r²SCAN gives trigonal Al$_{2}$FeV$_{3}$C$_{2}$ (#156) (biaxially strained by -1% in the (0001) plane) a strain normal to the (0001) plane of 0.650 %. PET-OMAD-S (machine-learned potential) predicts that MgTiCl6 (P3) has a formation energy of -1.63 eV per atom.